Calculations on a capacitor stack at 0 V (film: wurtzite Al0.67Sc0.33N (0001), both electrodes: Ru (0001)) (8 cation planes thick, ordered alloy with zigzag chains of the rarer cation, hcp Ru strained to fit the film, abrupt single-domain model, with 2/3 N added for each outermost cation at its top interface, polarized away from the top interface) with PBEsol on r2SCAN+rVV10 geometries (remark: not checked against measurements) yield a top-interface CBO shift from the stoichiometric-interface value of 0.87 eV.

With r2SCAN+rVV10, we obtain for a surface C atom (bonded to 3 H, and to B of the adsorbate; 0.3 Å below the adsorbate-free surface's top heavy atom) beside reacted BCl3 (split into CH3BCl2 (with CH3 from the slab, with no bond to the surface) and Cl (on Si)) on OSiMe3- and OH-terminated amorphous SiO2 (2.1 and 2.1 per nm², respectively) (adsorbed at an areal density of 0.69/nm²) (remark: one small patch, and a learned potential made the glass; the surface is metastable, as it has a lower form; other products may be lower) a bonded C–H distance of 1.09 angstrom and a C–B bond length to the adsorbate of 1.55 angstrom.

With r2SCAN+rVV10, we obtain for N/Al(110) (single adatom) (remark: not checked against measurements) an energy change on adsorbing an isolated atom on the surface (negative if bound) of -6.206 eV.

Calculations on gaseous Cr(CO)4(N2) (name: tetracarbonyl(dinitrogen)chromium) with binary-encounter-Bethe (BEB) theory on Hartree-Fock orbitals with an ωB97M-V threshold (remark: not checked against measurements; its ionization threshold is unsure) yield a total electron-impact ionization cross section at 50 eV of 13.8 Å², a total electron-impact ionization cross section at 70 eV of 15.8 Å², a total electron-impact ionization cross section at 100 eV of 16.4 Å², a total electron-impact ionization cross section at 200 eV of 14.4 Å², a total electron-impact ionization cross section at 500 eV of 9.20 Å² and a total electron-impact ionization cross section at 1000 eV of 5.77 Å².

Calculations on a shorted FeCAP made of (001)-oriented Pca21 Hf0.5Zr0.5O2 and Mo(110) electrodes (8 cation planes thick, ordered alloy, bcc Mo strained to fit the film, abrupt single-domain model, polarization counted from cubic fluorite, with Nb in place of the metal of the electrode's first plane at its top interface, polarized toward the top interface, at the interface that the polarization points toward) with r2SCAN+rVV10 (remark: not checked against measurements; the film reconstructed here) yield a number of contacts per unit area between film O and electrode Nb atoms of 13.9 per nm², a closest O(film)···Nb(electrode) contact of 2.08 angstrom, a mean contact distance d(O_film–Nb_electrode) of 2.20 angstrom, a number of contacts per unit area between film Zr and electrode Nb atoms of 13.9 per nm², a closest Zr(film)···Nb(electrode) contact of 2.92 angstrom and a mean contact distance d(Zr_film–Nb_electrode) of 3.27 angstrom.

With r²SCAN, we obtain for C on B's site next to interstitial H in BN (F-43m) (charge -2) (remark: such values missed their lab check, which had only other elements) a B 1s XPS binding energy shift from the pristine host (initial-state approximation, one atom 1.8 Å away from the defect center) of -2.74 eV, an initial-state chemical shift of the boron 1s binding energy with respect to the defect-free host, averaged over 2 atoms 2.6 Å from the defect centre (3rd of 3 environments at that distance in descending order of value) of -1.96 eV, an initial-state B 1s BE shift vs. pristine bulk (2-atom average, 2.6 Å from defect center, 2nd highest value of 3 site types there) of -1.06 eV, an initial-state B 1s core-level binding-energy shift relative to the perfect crystal (single atom 2.6 Å from the defect center, highest value among 3 inequivalent sites at that distance) of -1.01 eV, an initial-state ΔE_B(B 1s) w.r.t. perfect crystal (avg. of 2 atoms at r = 2.7 Å from defect center, lower-valued of 2 site types at this r) of -1.55 eV and an initial-state chemical shift of the boron 1s binding energy, referenced to the perfect lattice, for the atom with the higher value of 2 distinct kinds lying 2.7 Å from the centre of the defect of -1.41 eV.

Calculations on interstitial sodium near the interface of SiO2 on Si3N4 (4.8 Å into the amorphous Si3N4 from interface 2, bonded to 1 H + 3 N at charge +1) with HSE06 (remark: one site in one model) yield a total spin magnetization in charge state +1 of 0.00 Bohr magnetons, a d_min of the Na atom (bond to H, q = +1) of 2.240 angstrom and an atomic charge of Na in the intrinsic atomic orbital basis, charge state +1 of 0.81 e.

With r2SCAN+rVV10, we obtain for sphalerite-structure ZnO:(Li,Y) with 16.7 at.% Li and 16.7 at.% Y relative to all cations (relaxed lattice parameters and positions (zero stress), one Zn32Li8Y8O48 SQS, no configurational averaging) an ECN(Zn) of 3.9, a mean interatomic distance from Zn to its bonded neighbors of 1.968 angstrom, an ECN(Y) of 4.0, a mean interatomic distance from Y to its bonded neighbors of 2.153 angstrom, an ECN(Li) of 3.8 and a mean interatomic distance from Li to its bonded neighbors of 1.959 angstrom.

With ωB97M-V//ωB97X-D3(BJ), we obtain for the gas-phase abstraction pathway from W(CH3)6 + Cl to W(CH2)(CH3)5 + HCl (remark: this method missed its lab check on transition metals' reaction enthalpies; a species has a lower, rearranged form) an enthalpy of reaction at 298 K of -25.8 kJ mol⁻¹, a ΔG_r at 1 bar and 100 °C of -42.9 kJ mol⁻¹, a ΔG_r at 1 bar and 200 °C of -47.2 kJ mol⁻¹, a ΔG_r at 1 bar and 300 °C of -51.6 kJ mol⁻¹ and a ΔG_r at 1 bar and 400 °C of -55.9 kJ mol⁻¹.

Calculations on a surface Cu atom (bonded to 8 Cu, and to Cl of the adsorbate; level with the adsorbate-free surface's top heavy atom; one of 8 alike) beside reacted Cl2 (split into 2 × Cl (on Cu)) on bare (100)-oriented copper surface (adsorbed at an areal density of 0.99/nm²) with r2SCAN on r2SCAN+rVV10 geometries (remark: other products may be lower) yield an initial-state Bader charge of Cu (no core hole) of 0.12 e and a QTAIM charge of Cu in the presence of the core hole, including the hole's charge of 0.60 e.

With r2SCAN+rVV10, we obtain for tetragonal Hf0.5Zr0.5O2:Y,P (P42/nmc, 6.25% Y and 6.25% P relative to all cations) (relaxed lattice parameters and positions (zero stress), one Hf14Zr14Y2P2O64 SQS, no configurational averaging) (remark: the tetragonal cell is distorted, and is tetragonal only on average) an average Bader charge of Y of 2.27 e, an average Bader charge of Hf of 2.73 e, an average Bader charge of Zr of 2.70 e, an average Bader charge of P of 3.87 e and an average Bader charge of O of -1.38 e.

With HSE06 on r2SCAN geometries, we obtain for an O atom (bonded to 3 In and 1 Ga; 2.49 Å from the defect) at an O vacancy with one H 2.9 Å away (charge -1; as H on metal; the missing O was bonded to 3 In and 1 Zn; the metals nearest to the vacant site are In at 1.9 Å, In at 2.1 Å, Zn at 2.2 Å, In at 2.2 Å and In at 3.6 Å) in amorphous indium gallium zinc oxide with an atomic ratio of In:Ga:Zn = 4:1:1 (remark: such values missed their lab check; a learned potential made the glass; it may ionize in a larger cell; metals trap two of the electrons, and in HSE06 such forms are almost never as stable as charge +1) a ¹⁷O quadrupolar coupling constant C_Q of 2.35 MHz.

With HSE06 on r2SCAN geometries, we obtain for an O atom (bonded to 1 In and 2 Ga; to 2 In and 2 Ga without the defect; 3.15 Å from the defect) at interstitial H (charge +1; as a hydroxyl; nearest metals Ga at 2.3 Å, Ga at 2.4 Å, In at 2.8 Å, Ga at 3.0 Å and Ga at 3.0 Å) in amorphous In-Ga-O with In:Ga = 1:2 (remark: such values missed their lab check; a learned potential made the glass) a ¹⁷O quadrupolar coupling constant C_Q of 4.65 MHz.

Calculations on the reaction [Ir(H2O)6]³⁺ + C5H7O2⁻ ⇌ [Ir(C5H7O2)(H2O)4]²⁺ + 2 H2O in aqueous solution (ligand, in any protonation state: acetylacetonate) with PBE0-D3(BJ)/SMD//B3LYP-D4 with no outer waters (remark: the same calculation in ωB97M-V/SMD missed its lab check; the method's mean absolute error on like measurements is 10.0 log units) yield a common logarithm of the equilibrium binding constant at 25 °C of 30.2.

With r²SCAN, we obtain for an O atom (bonded to 1 In and 3 Zn; 2.96 Å from the defect) (the higher in coupling of 2 such) at an O vacancy (charge +2; the missing O was bonded to 2 In and 2 Zn; nearest metals Zn at 2.3 Å, Zn at 2.4 Å, In at 2.4 Å, In at 2.7 Å and Zn at 2.9 Å) in amorphous In-Zn-O with In:Zn = 1:5 (remark: such values missed their lab check; a learned potential made the glass; the sign means little, as η is near 1) a ¹⁷O quadrupolar coupling constant C_Q of -1.27 MHz and an EFG tensor asymmetry of 0.92.

With r2SCAN+rVV10, we obtain for the etch step (*N)3Si(OH) + H2O(g) → (*N)2Si(OH)2 + *NH (H2O breaking the Si-N back bond) on a-Si3N4 surface model with 4.3 NH2 sites and 4.3 NH sites per nm² (at the Si atom initially bonded to one O (1.65 Å) and three N (1.74, 1.75, 1.77 Å), 1.77 Å bond cleaved, 1.16 nm² surface cell) (remark: one patch of a glass that a learned potential made; one site of one small amorphous model; the surface is metastable, as it has a lower form) a calculated energy gap E_g of the thin slab with its surface states prior to the reaction of 3.82 eV and a calculated thin-slab energy gap at the reaction saddle point, taking surface states into account of 3.87 eV.

With ωB97M-V/SMD//B3LYP-D4 with no outer waters, we obtain for aqueous [Zr(C6H8N3O2)(OH)3] (distorted octahedral, singlet, ligand bound by 1 amine N, 1 carboxyl O and 1 ring N, protonated at ring N; ligand, in any protonation state: L-histidinate) a Zr charge in Knizia's intrinsic atomic orbital scheme of 1.67 e, an intrinsic atomic orbital charge on the L-histidinate ligand of -0.28 e, an average IAO charge per hydroxide ligand of -0.46 e and a maximum hydrogen IAO charge of 0.398 e.

With G0W0@ωB97X-D3(BJ)//ωB97X-D3(BJ), we obtain for gaseous Ru(allyl) (name: (allyl)ruthenium) (remark: not checked against measurements) a vertical ionization energy from occupied level 1 (counted from the HOMO, degenerate levels as one) of 6.6 eV, a vertical ionization energy from occupied level 2 (counted from the HOMO, degenerate levels as one) of 6.9 eV, a vertical ionization energy from occupied level 3 (counted from the HOMO, degenerate levels as one) of 7.1 eV, a vertical ionization energy from occupied level 4 (counted from the HOMO, degenerate levels as one) of 7.3 eV, a vertical ionization energy from occupied level 5 (counted from the HOMO, degenerate levels as one) of 7.5 eV and a vertical ionization energy from occupied level 6 (counted from the HOMO, degenerate levels as one) of 7.5 eV.

With r²SCAN, we obtain for an In atom (bonded to 6 O; 2.49 Å from the defect) at interstitial H (charge -1; as a hydroxyl; nearest metals In at 2.5 Å, In at 2.7 Å, In at 2.8 Å, In at 2.8 Å and In at 3.1 Å) in amorphous In-Zn-O with In:Zn = 1:1 (remark: not checked against measurements; a learned potential made the glass; it may ionize in a larger cell; metals trap two of the electrons, and in HSE06 such forms are almost never as stable as charge +1; without the cell's charged background, about 0.2 eV higher per unit of positive charge; with the core hole its sign may differ) an initial-state ΔBE(In 1s) vs. the In mean in the defect-free film of -0.16 eV and an initial-state In 1s core-level binding energy shift relative to the same atom in the defect-free structure of -0.27 eV.

With HSE06, we obtain for oxygen-vacancy–nitrogen complex near the interface of an amorphous HfO2 film on amorphous Al2O3 (a-Al2O3 side of interface 1, d = 0.1 Å) (remark: one site in one model; its depth differs with its charge) a total spin magnetization in charge state +2 of 1 Bohr magnetons, a d_min of the N atom (bond to O, q = +2) of 1.344 angstrom, an atomic charge of N in the intrinsic atomic orbital basis, charge state +2 of -0.32 e and a largest Hirshfeld-projected spin on any one atom, an N atom, charge state +2 of 0.62 Bohr magnetons.

With B2GP-PLYP-D3(BJ)//ωB97X-D3(BJ), we obtain for the gas-phase ion-pair formation e⁻ + Cr(CO)4(NCMe) → Cr(CO)4⁻ + MeCN⁺ + e⁻ (NCMe: acetonitrile) (remark: not checked against measurements; spin-contaminated) a thermodynamic energy threshold E_thr at 0 K of 11.99 eV.

Calculations on the reaction Zr* + 4 F* + 3 SiBr4(g) → ZrFBr3(g) + 3 SiFBr3(g) at the added Zr atom (originally bonded to 6 F) on β-ZrF4(100) bearing one additional ZrF4 unit (in-plane supercell area: 1.54 nm2) with RPBE//r2SCAN+rVV10 (remark: r2SCAN+rVV10 missed its lab check on which materials etch) yield an energy change of the overall reaction per etched atom of -0.87 eV.

With BEEF-vdW on rev-vdW-DF2 geometries, we obtain for an ordered monolayer of the carboxylic acid C5H10O2 (R-COOH → RCOO* + H*, R = butyl, H* on a surface anion) on clean wurtzite ZnO(10-10) (molecular coverage 2.98 nm⁻², 1 per periodic cell) (remark: not checked against measurements) an energy of reaction per attached molecule starting from the unfunctionalised substrate and the gas (negative if downhill) of -2.41 eV.

Calculations on O interstitial migration in niobium nitride (NbN) (P-6m2, #187) (direction of maximum diffusivity [001], in O2 at 1 bar, extrapolated from infinite dilution, compound phases not considered) with r2SCAN+rVV10 + harmonic transition-state theory on rescaled r2SCAN geometries and vibrations (remark: not checked against measurements; a lower path may have been missed) yield a log₁₀[Φ/(atoms m⁻¹ s⁻¹)] at 100 °C of -29.5, a log₁₀[Φ/(atoms m⁻¹ s⁻¹)] at 400 °C of -8.5 and a log₁₀[Φ/(atoms m⁻¹ s⁻¹)] at 800 °C of 1.3.

Calculations on W at the coherent interface of Rh(111) with Ru(0001) (one solute atom per 0.75 nm², matched at 1:1 surface cells, rotated by 0°, Ru strained by -0.6% and -0.6%) with GGA-PBEsol (remark: the same calculation in r2SCAN missed its lab check; an idealized interface, with no sites tried inside the Ru; the conductor would break within itself first) yield a ΔW_sep per solute atom (Rice-Wang), solute on the Rh fracture surface, negative for embrittlement of -0.50 eV.

Calculations on Zn on Ga's site next to Zr on Ga's site in β-Ga2O3 (C2/m) (charge 0, on the Ga site with 6 O at 1.94 to 2.07 Å) with r²SCAN yield a Bader charge of one Ga atom 2.8 Å from the defect center of 2.00 e, a Bader charge of one O atom 3.3 Å from the defect center of -1.29 e, a mean Bader charge on 2 O atoms at 3.4 Å from the defect centre of -1.31 e, a Bader charge of one O atom 3.5 Å from the defect center of -1.34 e, a Bader charge of one O atom 3.7 Å from the defect center of -1.30 e and a Bader charge of one Ga atom 4.0 Å from the defect center of 2.00 e.

With r2SCAN on r2SCAN+rVV10 geometries, we obtain for a surface O atom (bonded to Zr, and to Si of the adsorbate; 0.4 Å above the adsorbate-free surface's top heavy atom) beside the adsorbed product of the step O-H* + SiH2Cl2 → O-SiH2Cl* + HCl on hydroxylated (-111) face of monoclinic-phase ZrO2 bearing 4.5 bridging OH groups per square nanometer (adsorbed at an areal density of 0.75/nm²) (remark: the product may have lower forms) an initial-state Bader charge of O (no core hole) of -1.47 e and a QTAIM charge of O in the presence of the core hole, including the hole's charge of -0.85 e.

Calculations on a Sc-on-Al substitution (Sc_Al) in alpha-alumina (R-3c, #167) (charge -1, spin 1/2, about C1 symmetry, nucleus: O with 3 Al at 1.81 to 1.95 Å and 1 Sc at 2.19 Å, 2.19 Å from the atom with the most spin, the highest in isotropic coupling's size of 3 such) with r2SCAN on HSE06 geometries yield an e²qQ/h for ¹⁷O of 2.77 MHz and an atomic spin population (Voronoi partitioning) of 0.017 electrons.

With r2SCAN with half a core hole, we obtain for an O atom (neighbours Ga at 1.83 Å (which has 4 O), In at 2.13 Å (5 O), In at 2.16 Å (5 O)) in amorphous indium gallium zinc oxide with an atomic ratio of In:Ga:Zn = 2:1:1 (no defects, quench #7, broadening = 1 eV, energy calibrated to expt. ZnO peak) (remark: not checked against measurements; a learned potential made the glass) a σ_peak (O K-edge absorption, 1st of 4 peaks) of 0.91 Mb, an oxygen K-edge photoabsorption cross section at peak 2 of 4 of 1.14 Mb, a photoabsorption cross-section σ at the 3rd of 4 O K-edge peaks of 1.02 Mb and a maximum cross-section of the 4th of 4 peaks in the O K-edge absorption spectrum of 0.50 Mb.

With harmonic transition-state theory on optB88-vdW//rev-vdW-DF2, we obtain for the surface reaction Ir(cyclo[CCHCHCHCH])_ads → Ir_ads + cyclo[CCHCHCHCH]_ads on Ir(211) (remark: the same calculation in rev-vdW-DF2 missed its lab check on barriers; an adsorbate's ring lies on the surface, and has nearly left its metal) a log10 of the rate constant of the forward reaction in s⁻¹ at 200 °C of -0.9, a log10 of the rate constant of the forward reaction in s⁻¹ at 300 °C of 1.6 and a log10 of the rate constant of the forward reaction in s⁻¹ at 400 °C of 3.4.

With r2SCAN molecular dynamics, we obtain for the recoil ejection of F from the surface of AlN(10-10) with every top-layer Al capped by one F and every top-layer N capped by one H (one trajectory with 7.99 eV imparted along the outward normal to the topmost atom, F, held to the surface by 1 F-Al bond, 0.93 nm² surface cell at 0 K) a maximum attractive force on the departing F atom of 4.12 eV/Å, a fluorine height increase Δh at peak force of 0.62 angstrom, an outgoing angle θ_out measured from the normal as the F gets clear of the surface of 12 deg, an in-plane E_k of the F recoil as it escapes the surface of 0.04 eV, a total kinetic energy of the slab atoms at the moment the F comes clear of 0.22 eV and a maximum atomic displacement in the slab as the F atom clears the surface of 0.32 angstrom.

With LDA, we obtain for polar orthorhombic (Pca21) HfO2 with La on 12.5% of the cation sites and compensating vacancies on 3.12% of the O sites, with the dopants filling adjacent cation planes in turn, normal to the polar phase's b axis (mechanically free Hf28La4O62 cell, single-domain switching, spacer layers turning polar and polar layers nonpolar) (remark: the same calculation in r2SCAN+rVV10 missed its lab check; real films switch at far lower fields) an intrinsic E_c from the steepest slope of the path (forward) of 12.1 MV/cm and a backward intrinsic coercive field (maximum-slope estimate from the switching path) of 8.3 MV/cm.